Calculated properties

r2SCAN gives Zn4OF6 (P42/nmc) a hole mass (in the ab plane) of 3.8 m_e and a hole mass (along c) of 4.4 m_e.